Simulation summary

## freestanding (001)-oriented Hf0.5Zr0.5O2 thin film 4 cation layers thick, cut from the ferroelectric orthorhombic Pca2_1 phase, [001] polar axis, Hf and Zr on alternating atomic planes, H2O adsorbed on both surfaces at 2 per 26 Å² each
r²SCAN+rVV10 results
remark: not checked against measurements; it may have no barrier to the lower form; only metastable
⟨d_M–O⟩ for μ_4-O at the positive polar surface: 2.21 Å
mean Bader charge of 4-coordinate oxygen at the positively polarised face: -1.34 e
average bond length of OH coordinated to 2 cations on the positively polarized surface: 2.20 Å
mean q_Bader of OH bound to 2 cations (P+ surface): -0.70 e